DFT (r2SCAN) gives SrPbO2 in #28 a theoretical minimum direct band gap of 1.550 eV.

HSE06@PBE gives Ba2CdB6O12 in #148 (under +3% shear between [1-100] and [0001]) a theoretical minimum direct band gap of 6.377 eV.